First-principles data

the gas-phase protolysis TaH3Cp2 + HCl → TaH2Cp2Cl + H2 was studied in ωB97X-D3(BJ), where its r(Ta–H) of the reacting bond in the first reactant equals 1.77 Å, its Mayer bond order of the reacting Ta-H bond in the first reactant equals 0.92, its q_Hirshfeld(Ta) in the first reactant equals 0.25 e, its second reactant's reacting H–Cl bond length equals 1.28 Å and its Mayer bond order of the reacting H-Cl bond in the second reactant equals 0.99.